Computed values

Task: estimate the transition-state theory on r²SCAN+rVV10 result for bis(ethylcyclopentadienyl)ruthenium adsorbed on a full inhibitor layer of butylphosphonic acid (bound by BuPO3H2 → PC4H10O3* + ½ H2; 5.4 per nm²) on W (110), bare (1.48 nm² periodic slab, gas held at 10 Pa) (remark: not checked against measurements; with estimated vibrations).
Answer: log₁₀ of the equilibrium fractional surface coverage of the undissociated molecule at 250 °C, reactions excluded -9.5

Task: estimate the PBEsol (partly with r²SCAN force constants) + T-matrix and Boltzmann transport result for a Be-for-Ga substitution (Be_Ga) in GaN (defect charge -1, concentration 1e20 cm⁻³, carrier-phonon scattering not included) (remark: the same calculation in r2SCAN missed its lab check on dopants that give free carriers).
Answer: mean phonon-defect scattering rate at 1 THz (mass perturbation only) 0.035 ns⁻¹, mean phonon-defect scattering rate at 1.5 THz (mass perturbation only) 0.17 ns⁻¹, mean phonon-defect scattering rate at 2 THz (mass perturbation only) 0.51 ns⁻¹, mean phonon-defect scattering rate at 3 THz (mass perturbation only) 2.3 ns⁻¹, mean phonon-defect scattering rate at 4 THz (mass perturbation only) 7.7 ns⁻¹ and mean phonon-defect scattering rate at 6 THz (mass perturbation only) 47 ns⁻¹